Computed values

Fe5RhPt2 [I4/mmm], substitutional Ag impurity at the Rh site, 1 in 4 / DFT-r2SCAN (remark: doubtful: it relaxed to a cell whose proportions differ from the given one's by over 8%) / DOS within ~0.4 eV of E_F: 0.711 states/eV per atom / spin polarization around the Fermi energy: -67.23 % / total magnetic moment per cell: 67.63 Bohr magnetons / maximum local spin moment: 3.248 Bohr magnetons